| Compound | Space group | System | Method | Remark | Hole effective mass m_h* harmonically averaged over directions [m₀] |
|---|---|---|---|---|---|
| WO₃ | Pm3̄m | at a pressure of 5 GPa | MS-B86bl | doubtful | 1.672 |